DFT results

We ran PBEsol on orthorhombic TiCoAs(0 1 0) (space group Pnma) (d_slab = 7.3 Å) and found that its density of states within about 0.2 eV of the Fermi level is 0.882 states/eV per atom.